Task: estimate the DFT-r2SCAN result for an O atom (bonded to 3 In and 1 Ga; 2.53 Å from the defect) at an O vacancy holding one H (charge -1; as H on metal; the missing O was bonded to 2 Ga and 1 Zn; nearest metals Zn at 1.4 Å, Ga at 1.4 Å, Ga at 2.0 Å, Zn at 3.4 Å and Zn at 3.7 Å) in amorphous InGaZnO4 (cooled at 3 K/ps) (remark: not checked against measurements; a learned potential made the glass; it may ionize in a larger cell; metals trap two of the electrons, and in HSE06 such forms are almost never as stable as charge +1; without the cell's charged background, about 0.2 eV higher per unit of positive charge; with the core hole its sign may differ).
Answer: initial-state O 1s binding energy relative to the average for oxygen in the defect-free film 0.21 eV and ΔE_B(O 1s, initial state) with respect to the same site in the defect-free cell -0.07 eV